Calculated properties

DFT (r2SCAN) gives the Ga_In defect in ordered In0.25Al0.75As [P-43m, No. 215] (alloy with ordered site occupancies) a Bader charge on Ga for defect charge state q = 0 of 0.78 e.
r2SCAN+rVV10 predicts that a top Ga atom (originally bonded to 5 F) carrying 1 tfac (the surface has 1 F fewer; tfac = trifluoroacetylacetonate) on five-coordinate site of GaF3(01-12) (A = 2.01 nm² per surface cell) has a Ga Bader charge of 2.23 e, a summed ligand Bader charge of -0.61 e, a Δz(Ga), outward positive of 0.19 Å, a bond length from the Ga atom to its nearest bonded surface atom of 1.87 Å and a number of bonds still linking the Ga atom to the surface of 5.
r2SCAN+rVV10 gives Ga on Zn's site in MgZnSe2 [P-4m2] (an ordered alloy) a Bader charge on Ga for defect charge state q = +1 of 1.14 e.